First-principles data

H-containing amorphous SiBCN (8 at.% H, simulated as Si$_{28}$B$_{24}$N$_{54}$C$_8$H$_{10}$), reaction B-C + H2O → B-OH + H-C of one molecule with one B-C bond, at one 1.59 Å bond picked for a low transition state, with the attacked B bonded to 2 N and 1 C, and the leaving C to 3 B and 1 Si at angles of 99°, 116° and 126° to the bond, with the molecule beside it, before it reacts; r2SCAN+rVV10 (remark: the glass is a bond-switching model); distance between the attacked B and the leaving C 1.66 Å; distance from the molecule-derived O to the attacked B site 1.61 Å; distance between the O of the molecule and the transferred H 1.00 Å; distance between the leaving-group carbon and the transferring hydrogen 2.38 Å